Computed values

Compound  Symmetry  Theory  Real part of the refractive index at 589 nm with the electric field 4° off the b axis  n (λ = 589 nm, E at 12° to a)  Refractive index (589 nm, 23° from c)
Ba2N2Se  C2/c  r²SCAN+rVV10 shifted to the HSE06 gap  3.72  2.59  2.67